Computed values

hydroxylated (101) face of α-cristobalite SiO₂ with 4.9 OH nm⁻² present as single silanols, band of the bend of OH bonded to Si (2 modes per cell) at the reacting site after the step Hf-O-H* + GaMe3 → Hf-O-GaMe2* + CH4 (earlier: HfCl4 binds at O-H and loses Cl as HCl, then H2O replaces the grafted group's Cl with OH, releasing HCl (three times)), in-plane cell area of 1.6 nm²; DFT (PBEsol) (remark: not checked against measurements; the product may have lower forms; rough, from few k-points); infrared intensity (per cell, summed over both in-plane directions): 27 km/mol